Computed values

According to HSE, BaAsO3 [Fm-3m] has an average volume per atom of 13 Å^3/atom.
At the GGA-PBEsol level, AuPt2Zn [I-4m2] shows an average volume per atom of 15 Å^3/atom.
At the HSE level, tetragonal InNi2Sn [P4/mmm] shows an average volume per atom of 15 Å^3/atom.
At the SCAN level, tetragonal Hf3N4Ta [P4/mmm] shows an average volume per atom of 11 Å^3/atom.